crystal  case  functional  result
Pt substituting for one Mo atom at a depth of 4.6 Å in Si-terminated hexagonal MoSi2(10-11)  -  rev-vdW-DF2  height of Pt above the clean surface's top atoms -4.66 Å; displacement of Pt from the lattice site 0.12 Å; distance from Pt to the nearest Si 2.57 Å; distance from Pt to the nearest Mo 3.08 Å; Bader charge of Pt -1.06 e; largest displacement of a host atom 0.20 Å
single Pt_N substitution 4.8 Å below the N-terminated (10-11) surface of ε-TaN  -  rev-vdW-DF2  height of Pt above the clean surface's top atoms -4.83 Å; displacement of Pt from the lattice site 0.42 Å; distance from Pt to the nearest Ta 2.31 Å; distance from Pt to the nearest N 2.77 Å; Bader charge of Pt -1.33 e; largest displacement of a host atom 0.64 Å
Pt in place of one Si atom 5.0 Å below the Si/Ti-terminated TiSi(210) surface  axes b < c < a  rev-vdW-DF2  height of Pt above the clean surface's top atoms -4.89 Å; displacement of Pt from the lattice site 0.09 Å; distance from Pt to the nearest Si 2.40 Å; distance from Pt to the nearest Ti 2.60 Å; Bader charge of Pt -2.02 e; largest displacement of a host atom 0.11 Å
Pt in place of one Ni atom in the top plane of the ferromagnetic Ni(111) surface  -  rev-vdW-DF2  height of Pt above the clean surface's top atoms 0.13 Å; displacement of Pt from the lattice site 0.13 Å; distance from Pt to the nearest Ni 2.51 Å; Bader charge of Pt -0.53 e; change in the slab's magnetic moment -0.3 μB; largest displacement of a host atom 0.04 Å